r2SCAN+DMFT at 600 K with a fixed double counting, paramagnetic gives the Co-Cu compound Co3Cu5 (space group R-3m, no. 166) a paramagnet's gap by DMFT of 0.0 eV, a largest instantaneous local moment along one axis by DMFT of 1.54 μB and a paramagnet's largest lasting local moment along one axis by DMFT of 0.60 μB. r2SCAN+rVV10 predicts that rhodium antimonide (RhSb) (space group P63/mmc, no. 194) (nonmagnetic calculation) has a formation energy of -0.52 eV/atom. r2SCAN+U predicts that FeSbO3 (space group Pnma, no. 62) has a largest atomic moment of 3.95 μB, a magnetisation of 0.00 T and a lead of parallel spins over the best other order of -139.8 meV per magnetic atom. DFT-r2SCAN predicts that YScTi2Fe6Al2 (space group Pm) has a density of 5.62 g/cm³, an energy above competing phases of 113 meV/atom, a cohesive energy of 4.59 eV/atom and a states at Fermi level of 0.51 per eV per atom.